First-principles data

When LiGaGeSiN4 (space group I-4, #82) is calculated with r2SCANh, the formation energy from the elements is -0.84 eV atom⁻¹. We ran r2SCAN+U on the (11-20) facet of NaFe4In2SbO12 (space group R3, #146) and found that its E_surf is 1.34 J/m2. When NiPtF6 (space group Fm-3m, #225) is calculated with HSE, the theoretical smallest direct band-gap energy Eg,dir is 3.73 eV. We ran r2SCAN+rVV10 on RuIrTaSe6 (space group C2/m, #12) and found that its magnetic moment per atom is 0.00 μ_B/atom. When Rh2O3(II)-type Fe2O3 is calculated with r2SCAN+U+rVV10, the theoretical smallest direct band-gap energy Eg,dir is 2.19 eV. Experimentally, Fe2O3 (corundum, R-3c) has a smallest direct gap of 2.58 eV (photoelectrochemical spectral response). We ran r²SCAN on Zr2GeO2 (space group Pmma) and found that its magnetic moment per atom is 0.00 μ_B/atom. We ran r2SCAN+rVV10 on CdTh3Pa2Te4 (space group P4/mmm, #123) and found that its max. atomic moment is 1.53 μ_B, its magnetic polarization J is 0.00 T, its magnitude of the spin polarization at the Fermi level is 0.00 % and its min(E_non-FM) − EFM is -25 meV per magnetic atom. When Cs4VS5 (space group C2/m, #12) is calculated with r²SCAN, the mass density is 3.34 g cm⁻³, the formation energy ΔEcp relative to the most competing phases is 29 meV/atom and the energy of cohesion is 3.56 eV atom⁻¹. When LaScC2 (space group P2/m, #10) is calculated with r2SCAN+rVV10, the V/N is 18.4 Å^3/atom. We ran GGA-PBEsol on Sr2La2NiTa2N7 (space group Immm, #71) and found that its modulus of rigidity is 57 GPa and its E-modulus is 147 GPa. When CrCoP (space group Pnma, #62) (double counting: fixed, kelvin: 600) is calculated with PBEsol+DMFT at 600 K with a fixed double counting, paramagnetic, the PM-state E_gap (DMFT) is 0.0 eV, the largest long-time local moment (z component, paramagnetic DMFT) is 2.20 μ_B and the largest instantaneous local magnetic moment along one axis from DMFT is 2.86 μ_B. When LaCu7O12 (space group Im-3, #204) is calculated with r2SCAN+U, the bulk elastic modulus is 198 GPa. When CrNi2Ir (space group I-4m2) is calculated with r²SCAN, the V/N is 11.9 Å^3/atom. When Ba2Fe2O5 (space group Ama2, #40) is calculated with r²SCAN, the energy gain of the most stable spin configuration, collinear or otherwise, over ferromagnetic alignment is 297 meV per magnetic atom. We ran r²SCAN on Co13Pt3 (space group Pmm2, #25) and found that its bulk elastic modulus is 227 GPa. We ran r²SCAN on the (10-11) facet of SbO2 (space group R3m, #160) (remark: may be polar) and found that its E_surf is 0.59 J/m2.